* amorphous InGaZnO_x (In/Ga/Zn molar ratio 1/2/1), O atom (bonded to 1 In and 2 Ga; 3.23 Å from the defect) at an O vacancy (charge +2; the missing O was bonded to 1 In and 2 Ga; nearest metals Ga at 2.0 Å, In at 2.4 Å, Ga at 3.0 Å, Ga at 3.1 Å and Ga at 3.2 Å): DFT (r2SCAN) (remark: such values missed their lab check; a learned potential made the glass) ¹⁷O quadrupole coupling C_Q (eQV_zz/h) 4.16 MHz, quadrupolar asymmetry 0.59
* amorphous indium-zinc oxide (2:1 In:Zn), O atom (bonded to 4 In at 2.15 to 2.28 Å), pristine, quenched model 7: HSE06 on r2SCAN geometries (remark: such values missed their lab check; a learned potential made the glass) ¹⁷O quadrupole coupling C_Q (eQV_zz/h) 2.36 MHz